{"compound": "Cd3HgTe4", "space_group": "Amm2, no. 38", "system": "As atom occupying a Te lattice site (next to 4 Cd), 1-in-16 replacement", "method": "mBEEF", "remark": "doubtful: it includes the strain energy of another functional's geometry", "substitution energy [eV]": 1.53}
{"compound": "Pd2AuAg2In2(1 0 0) slab", "space_group": "C2/m, no. 12", "system": "13.7 Å thick layer", "method": "r2SCAN", "surface energy [J/m²]": 1.01}
{"compound": "K2TlFeO4", "space_group": "I-4, no. 82", "system": "Pb atom occupying a Fe lattice site, 1-in-4 replacement", "method": "r2SCAN", "remark": "not the ground state; doubtful", "net spin moment of the cell [μB]": 14.07}
{"compound": "Ta2CuAl5", "space_group": "P4/mmm, no. 123", "method": "r2SCAN", "lattice constant a [Å]": 3.805, "lattice constant c [Å]": 8.545}